Computed values

With CCSD(T)//PBE0-D3(BJ), we obtain for the gas-phase reaction Ti(NMe2)4(NCMe) → Ti(NMe2)4 + MeCN (NCMe: acetonitrile) (remark: not checked against measurements; a ligand is only loosely held) a bond dissociation energy at 298 K (as an enthalpy) of 20.6 kJ mol⁻¹.
Calculations on the gas-phase reaction SeBr → Se + Br with ωB97M(2)//PBE0-D3(BJ) yield a bond dissociation energy at 298 K (as an enthalpy) of 222.8 kJ mol⁻¹.